Calculated properties

InPS₄ (space group I4̄, no. 82), +0.5% axial strain in the [001] direction; LDA; E_strain: 0.025 meV per atom; stress along the uniaxial loading direction (positive for tension): 0.080 GPa
GaNZr₂ (space group R3̄m, no. 166), lattice fixed to that of Ti₂GaN; PBEsol; average DOS within approximately ±0.2 eV of the Fermi level: 0.271 states/eV per atom; Fermi-surface average of v_F: 5.732 10⁵ m/s; direction-averaged Drude plasma frequency: 4.643 eV; unscreened plasma energy in the basal plane: 4.739 eV; ω_p ∥ c: 4.443 eV; ⟨ρλ⟩ (orientational average): 14.73 10⁻¹⁶ Ω m²
AlInLi₂SSe₃ (space group Cm, no. 8); PET-MAD-S 1.6 (machine-learned potential); G_VRH: 19.66 GPa; E_Hill: 50.73 GPa; maximum phonon frequency at Γ (simulation cell): 421.2 cm^-1; excess enthalpy over a mechanical mixture of I4̄2m Li₂InAlSe₄ and I4̄2m Li₂InAlS₄: 1.899 meV per atom; polycrystalline Poisson's ratio ν (Hill average): 0.290; longitudinal wave velocity of the polycrystalline aggregate: 4.218 km s⁻¹
ILaO₄Y₂ (space group P4/mmm, no. 123); MACE-MPA-0 (machine-learned potential); formation energy: -3.29 eV/atom
GeS₆WZr (space group P3m1, no. 156); rVV10; elastic stiffness constant C33: 47.18 GPa; elastic stiffness constant C44: 12.67 GPa; polycrystalline Poisson's ratio ν (Hill average): 0.242
CdIn2GeAs4 (space group I-42m); r²SCAN; elastic stiffness constant C44: 39.68 GPa; polycrystalline Poisson's ratio ν (Hill average): 0.285; longitudinal wave velocity of the polycrystalline aggregate: 4.216 km s⁻¹; v_t (polycrystal): 2.313 km s⁻¹; Debye characteristic temperature from elastic data: 256.3 K
Co₄RhV (space group F4̄3m, no. 216); MACE-MPA-0 (machine-learned potential); longitudinal wave velocity of the polycrystalline aggregate: 6.287 km s⁻¹; v_t (polycrystal): 3.308 km s⁻¹; Debye characteristic temperature from elastic data: 482.1 K
Pt₂S₃Se₂TaTe (space group Cm, no. 8); rev-vdW-DF2; calculated energy band gap: 0.00 eV